K2BiTaO6 in P4/mbm / HSE06 hybrid DFT / calculated VBM–CBM gap 0.6 eV
orthorhombic rubidium aluminum sulfide (RbAlS2) in Fddd, orthorhombic / r2SCAN+rVV10 / net spin moment 0.0 μB per atom
rhombohedral magnesium tin fluoride (MgSnF6) in R-3, rhombohedral / r2SCAN+rVV10 / calculated V(dE_g/dV) -0.63 eV / pressure derivative of the band gap 24.7 meV per GPa / calculated change in the minimum direct gap per unit volumetric strain -1.14 eV
cubic potassium silicide (KSi) in I-43m, cubic, start: HSE06 / derived from G0W0 from HSE06 / Eg(G0W0) − Eg(HSE06) 0.86 eV
chalcopyrite CuGaSe2 / r2SCAN+rVV10 / ΔE for loss of solid elemental Se 0.89 eV per Se atom / first-step mass loss due to Se release 32.5 %
cubic magnesium chromium telluride (MgCr2Te4) in Fd-3m, cubic / DFT (PBE) / ρ_calc 5.38 g/cm3 / decomposition energy (negative if stable) 25 meV/atom / E_coh 3.14 eV/atom
orthorhombic Y-Mg-Fe-Co compound YMgFe2Co2 in Imm2, orthorhombic / r2SCAN meta-GGA / E_form 0.0 eV/atom
orthorhombic cesium platinum phosphide (Cs2PtP2) in Cmcm, orthorhombic / r2SCAN+rVV10 / volume per atom 31 Å³/atom